DFT results

When C15 HfNi2 (space group Fd-3m) is calculated with GGA-PBEsol, the total density of states (TDOS) at E$_F$ is 0.633 states/eV per atom. When Hf$_3$N$_2$O$_3$ (space group Cmcm, No. 63) is calculated with GGA-PBE, the average electron effective mass is 0.93 m0.